Calculated properties

PbCd4S5 (space group I4/mmm); HSE06; DOS near EF (about ±0.2 eV): 0.036 states/eV per atom
NiMn2S4 (space group C2/m); HSE06 (remark: not the ground state); DOS near EF (about ±0.2 eV): 0.354 states/eV per atom; spin polarization around the Fermi energy: -14.95 %; maximum site-projected spin moment: 3.331 μ_B
Ti2NbSiGe5 (space group C2); HSE06; DOS near EF (about ±0.2 eV): 0.257 states/eV per atom
Mo3Ir2Cu3 (space group R32); optB88-vdW; DOS near EF (about ±0.2 eV): 0.714 states/eV per atom
Pb2CdZnSe4 (space group Pmmm); HSE06; DOS near EF (about ±0.2 eV): 0.117 states/eV per atom
Mn2Hf2CSi2 (space group I4/mmm); LDA; DOS near EF (about ±0.2 eV): 0.687 states/eV per atom; spin polarization around the Fermi energy: -23.90 %; maximum site-projected spin moment: 0.743 μ_B
Ag8In (space group I4/mmm); AM05 (remark: doubtful: the k-mesh, or the interpolation on it, may be too coarse); DOS near EF (about ±0.2 eV): 0.278 states/eV per atom
B11 TiAu, (001) plane strained biaxially by -1%; LDA; DOS near EF (about ±0.2 eV): 0.521 states/eV per atom; average electron speed at the Fermi level: 4.032 10⁵ m/s; strain energy: 1.776 meV atom⁻¹; mean in-plane stress σ∥ (positive = tensile): -1.842 GPa
V2CrIr2CuGa2 (space group P-4m2), in the Ti2CrIr2CuGa2 lattice; PBEsol; DOS near EF (about ±0.2 eV): 0.557 states/eV per atom
YZnAl4 (space group F-43m); mBEEF; DOS near EF (about ±0.2 eV): 0.613 states/eV per atom
Pd3S (space group Cmcm), ε_[100] = -3%, uniaxial; v2-sregTM; DOS near EF (about ±0.2 eV): 0.369 states/eV per atom
TiNi4In3 (space group I4/mmm); AM05; DOS near EF (about ±0.2 eV): 0.448 states/eV per atom
HgTi2C (space group R-3m); AM05; DOS near EF (about ±0.2 eV): 0.460 states/eV per atom; average electron speed at the Fermi level: 3.600 10⁵ m/s
Zr2CrAg (space group P4/mmm), -2% biaxial strain in the (001) plane; vdW-DF3-opt2; DOS near EF (about ±0.2 eV): 1.015 states/eV per atom; average electron speed at the Fermi level: 3.029 10⁵ m/s
Y2BiN2 (space group I4/mmm); rMS-RPBEl; DOS near EF (about ±0.2 eV): 0.930 states/eV per atom
CrCo3 (space group I4/mmm), (001) plane strained biaxially by +1%; r2SCAN; DOS near EF (about ±0.2 eV): 0.989 states/eV per atom; average electron speed at the Fermi level: 3.063 10⁵ m/s; spin polarization around the Fermi energy: -16.43 %; maximum site-projected spin moment: 1.659 μ_B
B2 NiHf (space group Pm-3m); PBEsol; DOS near EF (about ±0.2 eV): 0.884 states/eV per atom; average electron speed at the Fermi level: 4.917 10⁵ m/s; ΔE relative to P31m: 3.220 meV atom⁻¹
Hf2W7 (space group P-3m1), (0001) plane strained biaxially by -1%; MVS; DOS near EF (about ±0.2 eV): 0.749 states/eV per atom
Sr2Ti2Sb2OF2 (space group I4/mmm); LDA+SOC; DOS near EF (about ±0.2 eV): 0.424 states/eV per atom
Si4C3Ge (space group Pm), +1.2% shear strain between [100] and [010]; PBEsol; DOS near EF (about ±0.2 eV): 0.134 states/eV per atom; strain energy: 0.556 meV atom⁻¹; shearing stress: 1.180 GPa
PdAg (space group P21/m); PBEsol; DOS near EF (about ±0.2 eV): 0.471 states/eV per atom; average electron speed at the Fermi level: 5.631 10⁵ m/s; arithmetic mean of the Voigt and Reuss shear moduli: 47.96 GPa; modulus of elasticity (Hill average): 130.6 GPa; Poisson's ratio νH in the Hill approximation: 0.361; polycrystalline longitudinal sound velocity: 4.389 km s⁻¹
Cs2NbI6 (space group Fm-3m), -2.4% biaxial strain in the (110) plane; LDA (remark: doubtful: a missing or small moment may come from starting with too little spin, or none); DOS near EF (about ±0.2 eV): 1.036 states/eV per atom
MnPt7 (space group I4/mmm), +1.5% axial strain along [110] at fixed cross-section; PBEsol; DOS near EF (about ±0.2 eV): 1.152 states/eV per atom; spin polarization around the Fermi energy: 22.28 %; maximum site-projected spin moment: 3.672 μ_B; strain energy: 3.810 meV atom⁻¹; axial stress under uniaxial loading (tensile positive): 5.559 GPa
Nb3MoC2N2 (space group P3m1); HSE06; DOS near EF (about ±0.2 eV): 0.187 states/eV per atom
Sn4Pb (space group P-3m1), on the lattice of In4Pb; HSE06; DOS near EF (about ±0.2 eV): 0.476 states/eV per atom
CdRhCl6 (space group R-3); MS0; DOS near EF (about ±0.2 eV): 0.779 states/eV per atom
In2NBi (space group P3m1), in the In2NSb lattice; PBEsol; DOS near EF (about ±0.2 eV): 0.370 states/eV per atom
Ti2Cr (space group I4/mmm), -3% biaxial strain in the (001) plane; LDA; DOS near EF (about ±0.2 eV): 1.706 states/eV per atom; average electron speed at the Fermi level: 2.479 10⁵ m/s; strain energy: 22.84 meV atom⁻¹; mean in-plane stress σ∥ (positive = tensile): -8.053 GPa
Sn2PbBi2 (space group I4/mmm), in the Sn2HgBi2 lattice; HSE06 (remark: doubtful); DOS near EF (about ±0.2 eV): 0.513 states/eV per atom
NiAl4 (space group I4/m), +2.4% equibiaxial strain in (001), other strain components zero; r2SCAN; DOS near EF (about ±0.2 eV): 0.416 states/eV per atom; strain energy: 12.93 meV atom⁻¹; mean in-plane stress σ∥ (positive = tensile): 5.643 GPa
Ir3AgCu2 (space group P3m1), (10-10) plane strained biaxially by +0.5%; PBEsol; DOS near EF (about ±0.2 eV): 0.829 states/eV per atom; strain energy: 0.816 meV atom⁻¹; mean in-plane stress σ∥ (positive = tensile): 2.093 GPa
Zr3TiC2Pb2 (space group P3m1); HSE06; DOS near EF (about ±0.2 eV): 0.370 states/eV per atom; arithmetic mean of the Voigt and Reuss shear moduli: 84.94 GPa; modulus of elasticity (Hill average): 210.2 GPa; elastic constant C11: 251.7 GPa; elastic constant C12: 81.30 GPa; elastic constant C13: 71.59 GPa